Calculated properties

Sn2SiGe4C in #6 / HSE / calculated bandgap energy: 0.0 eV
MgZnIn, slab cut parallel to the (11-20) plane, about 9 Å thick, with Tl for the outermost In / HSE / calculated bandgap energy: 0.0 eV
LaAgInGa in #216 / r2SCAN+rVV10 / calculated bandgap energy: 0.0 eV
Bi4Se3O4 in #38 / r²SCAN / calculated bandgap energy: 0.9 eV
Cu2NiAsS4 in #121, (100) slab, 10.4 Å film / HISS (remark: doubtful) / calculated bandgap energy: 0.4 eV
Mn3Fe2Co2 in #160, (11-20) slab, 4.8 Å film / HSE / calculated bandgap energy: 0.0 eV
Mo4Rh5Zn in #123, (101) slab, 5.4 Å film / HSE / calculated bandgap energy: 0.0 eV
Y2TeSe in #99, (110) slab, 5.8 Å film / HSE / calculated bandgap energy: 0.0 eV
Co4Ni in #87, (110) slab, 11.6 Å film / MS0 / calculated bandgap energy: 0.0 eV
MgGa in P-6m2, (11-20) surface, 7.9 Å film / HSE / calculated bandgap energy: 0.0 eV
CoPt4Ni4 in I4/mmm, (100) surface, 4.0 Å film / HSE / calculated bandgap energy: 0.0 eV
KBa2BiO5 in #71 / GGA-PBEsol / calculated bandgap energy: 1.6 eV
LaIrAl3 in #107, (100) slab, 4.3 Å film / HSE / calculated bandgap energy: 0.0 eV
HfNi3 in Pmmn / HSE / calculated bandgap energy: 0.0 eV
Sn2GeSi in Pm, (010) surface, 10.6 Å film, hydrogen-capped / HSE / calculated bandgap energy: 1.5 eV
LaRh6In5 in #65, (010) slab, 13.6 Å film / GGA-PBEsol / calculated bandgap energy: 0.0 eV